BeHg2ZnTe4 (R3m), -1.2% (10-10) biaxial strain
functional: r²SCAN
lattice parameter along the a axis: 4.419 Å
lattice constant c: 43.15 Å
mass density: 6.813 g cm⁻³
average nearest-neighbor distance: 2.623 Å
shortest Te–X distance (X in the first shell): 2.423 Å
distance from tellurium to the furthest atom in its first coordination sphere: 2.788 Å

WMo2S5Te (Cm)
functional: r²SCAN+D3(BJ)
mean atomic volume: 19.4 Å³ per atom